- appearance of F⁺ from gaseous RhFCl₂ under electron impact (co-products: RhCl₂ + 2 e⁻): ωB97M-V//ωB97X-D3(BJ) (remark: not checked against measurements) thermochemical threshold E<sub>th</sub>(0 K) 20.16 eV
- gas-phase reaction ZnH(NiPr2) → ZnH + NiPr2: a collision-limit estimate on ωB97M(2)//PBE0-D3(BJ) (remark: not checked against measurements) log10 of an upper bound on the high-pressure rate constant in s⁻¹ at 200 °C -16.5, log10 of an upper bound on the high-pressure rate constant in s⁻¹ at 300 °C -10.4, log10 of an upper bound on the high-pressure rate constant in s⁻¹ at 400 °C -6.2
- gaseous TiCl3(O2CH), name: trichloro(formato)titanium: ωB97X-D3(BJ) smallest angle between Ti–Cl and Ti–O bonds at the same Ti atom 90 degrees, largest chlorine–titanium–oxygen bond angle 153 degrees, O–Ti–O valence angle 63 degrees
- bare monoclinic HfO2(-111), reaction Hf* + SiBr4(g) → [1 Si in Hf's place]* + HfBr4(g) at a top Hf atom (originally bonded to 6 O), 1.31 nm² cell: rev-vdW-DF2//r2SCAN+rVV10 (remark: not checked against measurements) energy change of the conversion reaction 0.88 eV
- HF adsorbed on a bare TiC(100) slab, 0.82 intact molecules per nm²: RPBE (remark: the same calculation in r2SCAN+rVV10 missed its lab check; at best metastable, as a reacted form is lower in r2SCAN+rVV10) adsorption energy E<sub>ads</sub> (negative = exothermic) -0.25 eV
- gaseous [WMe5]2: PBE0-D3(BJ) d<sub>min</sub>(W-C), central atom to ligand 2.120 Å, longest W–C distance from central atom to ligand 2.575 Å, IAO partial charge of the central W atom 1.32 e, Bader partial charge on the W centre 1.91 e, r(M···M) between the two central atoms 2.694 Å
- fcc silver, substitutional Pt impurity (Pt<sub>Ag</sub>): DFT (PBEsol) (remark: this method missed its lab check) elastic dipole P, with P<sub>ij</sub> = P δ<sub>ij</sub> (positive for expansion of the host) -1.9 eV
- the gas-phase dissociation WO2(NMe2) → WO(NMe2) + O: r2SCAN-D4//ωB97X-D3(BJ) (remark: not checked against measurements) 0 K bond dissociation energy 7.71 eV